Calculated properties

r2SCAN predicts that amorphous Ga₀.₂₇Zn₀.₂₇Ge₀.₂₆W₀.₂O₁.₈ (remark: a learned potential made the glass) has a total dielectric constant (electronic + ionic) of 11.1. r2SCAN with HSE06's shift gives amorphous Se₀.₈₅Sn₀.₁₅ (remark: a learned potential made the glass) a refractive index (1550 nm) of 2.697. r2SCAN with HSE06's shift gives amorphous Se-Ge (40 at.% Ge, balance Se) (remark: a learned potential made the glass) a refractive index (1550 nm) of 2.819. r2SCAN gives amorphous Te₀.₃₄Ge₀.₂₈Se₀.₂₄Sb₀.₁₄ (remark: a learned potential made the glass) a total dielectric constant (electronic + ionic) of 27.9. r2SCAN gives amorphous Zn48Ge24W20In8 oxide (remark: a learned potential made the glass) a total dielectric constant (electronic + ionic) of 11.5. r2SCAN with HSE06's shift predicts that amorphous Se₀.₅Ge₀.₃₅Sb₀.₁₅ (remark: a learned potential made the glass) has a refractive index (1550 nm) of 3.836. r2SCAN with HSE06's shift predicts that amorphous S₀.₅Te₀.₃₅Ge₀.₁₅ (remark: a learned potential made the glass) has a refractive index (1550 nm) of 3.164. r2SCAN with HSE06's shift predicts that amorphous Te₀.₃₉Ge₀.₃As₀.₂₆Se₀.₀₅ (remark: a learned potential made the glass) has a refractive index (1550 nm) of 4.470. r2SCAN+rVV10 gives amorphous Si₀.₅₂Y₀.₃₅Al₀.₁₃O₁.₇₆ (remark: a learned potential made the glass) a material density of 3.584 g/cm^3, a Young's modulus of elasticity of 89.3 GPa, an avg. CN of cations of 4.96, an average bond distance of 1.974 angstrom and a formation energy of -3.32 eV/atom. r2SCAN+D3 gives amorphous S₀.₄As₀.₂₅Ge₀.₂Ga₀.₁₅ (remark: a learned potential made the glass) a formation energy of -0.262 eV/atom. r2SCAN predicts that amorphous Co39Fe33B28 (remark: a learned potential made the glass) has a material density of 7.660 g/cm^3, an average coordination number of 12.0, an average bond distance of 2.392 angstrom and a formation energy of -0.0201 eV/atom. r2SCAN gives amorphous W50B40Ir10 (remark: a learned potential made the glass) a material density of 15.90 g/cm^3 and a formation energy of -0.00226 eV/atom. r2SCAN predicts that amorphous Ga₀.₃₅Si₀.₃W₀.₂Zn₀.₁₅O₁.₈₈ (remark: a learned potential made the glass) has a total dielectric constant (electronic + ionic) of 7.51. r2SCAN predicts that amorphous ZnSnOx (Zn:Sn = 55:45) (remark: a learned potential made the glass) has a total dielectric constant (electronic + ionic) of 14.5. r2SCAN with HSE06's shift predicts that amorphous Si₀.₅La₀.₄Ti₀.₁O₁.₈ (remark: a learned potential made the glass) has a calculated optical gap E_opt from Tauc extrapolation of 4.55 eV and a refractive index (633 nm) of 1.809. r2SCAN+rVV10 gives amorphous silicon boron oxynitride (Si₀.₉₅B₀.₀₅O₀.₆₀₈N₀.₉₁₂) (remark: a learned potential made the glass) a material density of 2.817 g/cm^3, a Young's modulus of elasticity of 182 GPa, an avg. CN of cations of 3.96, an average bond distance of 1.696 angstrom and a formation energy of -1.71 eV/atom. a learned potential predicts that amorphous Al₀.₅₆Si₀.₂₆Y₀.₁₈O₁.₆₃ has a mass density ρ_m of 3.211 g/cm^3, an atom density of 78.87 atoms/nm³ and a cation coordination number (average) of 4.68. r2SCAN with HSE06's shift predicts that amorphous Se₀.₄₅Te₀.₃₆Ge₀.₁₉ (remark: a learned potential made the glass; this method failed a lab check: Tauc gap, between like materials) has a calculated optical gap E_opt from Tauc extrapolation of 1.04 eV. r2SCAN with HSE06's shift gives amorphous Ge27As15S30Te28 (remark: a learned potential made the glass; this method failed a lab check: Tauc gap, between like materials) a calculated optical gap E_opt from Tauc extrapolation of 0.805 eV. r2SCAN gives amorphous Ge28Te48Se24 (remark: a learned potential made the glass) a total dielectric constant (electronic + ionic) of 17.1. HSE06 predicts that amorphous S₀.₂₉₅Se₀.₂₉₅Ge₀.₂₂As₀.₁₉ (remark: a learned potential made the glass) has a calculated band gap excluding tail states of 2.44 eV. r2SCAN+rVV10 predicts that amorphous B56La37Si7 oxynitride with 30% N (remark: a learned potential made the glass) has a material density of 4.383 g/cm^3, a Young's modulus of elasticity of 68.4 GPa, an avg. CN of cations of 4.72, an average bond distance of 2.110 angstrom and a formation energy of -2.54 eV/atom. r2SCAN gives amorphous Ge30P10Se42Te18 (remark: a learned potential made the glass) a total dielectric constant (electronic + ionic) of 13.2. r2SCAN+rVV10 gives amorphous Sb₀.₅₅Te₀.₂₃P₀.₁₅S₀.₀₇ (remark: a learned potential made the glass) a material density of 5.536 g/cm^3, a Young's modulus of elasticity of 28.0 GPa, an average coordination number of 2.85, an average bond distance of 2.763 angstrom and a formation energy of 0.0655 eV/atom.